Calculated properties

| Formula | Symmetry | Theory | Result |
|---|---|---|---|
| ScCd2NaTe4 | P-3m1, no. 164 | hybrid DFT (HSE06) | computed bandgap energy 1.63 eV |
| CoTeI | Pmmn, no. 59 | r2SCAN+rVV10 | enthalpy of formation -0.14 eV/atom |